Relaxed structures from a DFT study of W substituting for Al at the coincidence interface of Al3Sc(111) with Ti(0001)

They can include metastable forms and reference structures, such as a clean host or a free molecule. Learned potentials proposed many of the starting structures, and made any amorphous part.

A slab (Al53Sc18Ti48W, net moment 7.6 μB), relaxed in r2SCAN with the first 24 atoms held:
120
Lattice="8.6688 5.0049 0 -8.6688 5.0049 0 0 0 34.34" pbc="T T F"
Ti -2.883 1.686 13.433
Ti -0.016 1.686 13.433
Ti 2.897 1.686 13.433
Ti -1.449 4.169 13.433
Ti 4.33 4.169 13.433
Ti -2.906 6.691 13.433
Ti 0.007 6.691 13.433
Ti 2.873 6.691 13.433
Ti 1.44 9.174 13.433
Ti -4.339 4.182 13.634
Ti 1.44 4.182 13.634
Ti 7.22 4.182 13.634
Al -1.449 0.899 15.823
Al -2.848 3.321 15.823
Al -0.051 3.321 15.823
Al 2.932 3.321 15.823
Al 5.728 3.321 15.823
Al -4.339 5.904 15.823
Al 1.44 5.904 15.823
Al 0.042 8.326 15.823
Al 2.839 8.326 15.823
Sc 1.44 0.845 15.938
Sc -1.449 5.85 15.938
Sc 4.33 5.85 15.938
W -2.225 2.95 4.933
Ti 0.025 0.014 6.443
Ti 1.453 2.488 6.444
Ti -0.147 4.87 6.396
Ti 5.829 5.214 6.395
Ti -4.297 7.527 6.415
Ti 1.454 7.479 6.415
Ti -5.723 4.98 6.522
Ti 2.834 5.019 6.513
Ti -1.478 7.561 6.512
Ti -4.237 2.523 6.563
Ti -2.851 4.921 6.558
Ti -1.374 2.471 7.013
Ti 4.358 4.171 8.632
Ti 0.019 6.666 8.632
Ti 2.931 1.715 8.671
Ti 1.359 4.148 8.709
Ti 7.209 4.27 8.708
Ti -2.92 6.705 8.716
Ti 2.854 6.698 8.717
Ti 1.434 9.13 8.67
Ti -4.312 4.168 8.828
Ti 0.164 1.583 8.853
Ti -1.45 4.328 8.93
Ti 5.649 6.612 8.932
Ti -1.427 2.501 11.097
Ti 4.331 2.516 11.126
Ti 1.437 7.515 11.125
Ti -4.367 2.574 11.246
Ti 1.456 2.562 11.217
Ti -5.778 5.012 11.202
Ti -2.959 5.009 11.245
Ti 0.063 5.026 11.212
Ti 2.883 5 11.191
Ti 5.799 4.951 11.213
Ti -1.437 7.528 11.192
Ti -0.039 9.982 11.216
Al -2.878 1.691 18.221
Al -0.021 1.691 18.223
Al 2.902 1.692 18.22
Sc -4.34 4.184 18.247
Al -1.45 4.161 18.223
Sc 1.439 4.184 18.247
Al 4.329 4.162 18.221
Al -2.911 6.696 18.222
Al 0.012 6.697 18.221
Al 2.868 6.696 18.221
Al 1.439 9.167 18.22
Sc 7.219 4.183 18.253
Al -0.012 0.01 20.621
Al -4.342 2.517 20.609
Sc -1.451 2.513 20.592
Al 1.439 2.518 20.61
Sc 4.329 2.518 20.589
Al -5.785 5.018 20.611
Al -2.901 5.019 20.617
Al -0.003 5.019 20.616
Al 2.881 5.018 20.612
Al 5.775 5.015 20.622
Al -1.452 7.526 20.622
Sc 1.437 7.523 20.588
Al -1.454 0.844 22.994
Sc 1.44 0.851 22.977
Al -2.905 3.349 22.965
Al 0 3.35 22.963
Al -5.791 3.352 22.97
Al 2.887 3.352 22.97
Al 5.78 3.356 22.986
Sc -1.454 5.848 22.982
Al -4.342 5.867 22.983
Al 1.435 5.867 22.983
Sc 4.321 5.856 22.977
Al -0.017 8.36 22.987
Sc -4.356 4.187 25.296
Al -1.454 4.193 25.344
Sc 1.446 4.187 25.294
Al 0.019 1.688 25.357
Al 2.85 1.67 25.397
Al -7.245 4.2 25.37
Al 4.335 4.199 25.369
Sc 7.214 4.178 25.4
Al -2.88 6.666 25.38
Al -0.029 6.664 25.378
Al 2.905 6.678 25.394
Al 5.736 6.69 25.36
Sc -1.457 2.552 27.647
Al 0.117 0.175 27.729
Sc 4.373 2.552 27.685
Al 5.641 5.177 27.73
Sc 1.383 7.558 27.687
Al -4.373 2.55 27.84
Al 1.462 2.551 27.843
Al -2.906 4.991 27.778
Al -0.005 4.992 27.774
Al -5.779 5.065 27.849
Al 2.866 5.063 27.85
